DFT results

Formula & Symmetry & Case & Theory & Remark & ⁶⁷Zn isotropic hyperfine interaction A_iso [MHz] & ⁶⁷Zn dipolar hyperfine coupling T (A∥ = a_iso + 2T) [MHz] \\
\hline
wurtzite aluminum nitride & - & Zn_Al-C_N associate, charge -1, spin 1/2, about C3v symmetry, nucleus: Zn with 3 N at 2.00 Å and 1 C at 2.12 Å, part of the defect, 2.12 Å from the atom with the most spin & r²SCAN on HSE06 geometries & the isotropic part lacks core polarization & 2.89 & 14.8 \\
wurtzite zinc oxide & - & Rh_Zn, charge +2, spin 1/2, about Cs symmetry, nucleus: Zn with 4 O at 1.94 to 2.00 Å, 3.4 Å from the atom with the most spin, mean of 2 alike & PBEsol on HSE06 geometries & the isotropic part lacks core polarization & 7.07 & 1.80 \\
rutile SnO2 & P42/mnm & Zn on Sn's site next to interstitial H, charge 0, spin 1/2, about C1 symmetry, nucleus: Zn with 4 O at 1.95 to 2.18 Å, part of the defect, 2.35 Å from the atom with the most spin & PBEsol on HSE06 geometries & the isotropic part lacks core polarization & -5.33 & 0.10 \\
IGZO & P2/m & vanadium on the Ga site, Ga and Zn ordered in rows, charge 0, spin 1, about Cs symmetry, nucleus: Zn with 4 O at 1.98 to 2.00 Å, 3.18 Å from the atom with the most spin, mean of 2 alike & DD-PBE0 on HSE06 geometries & the isotropic part lacks core polarization & 4.09 & 0.17 \\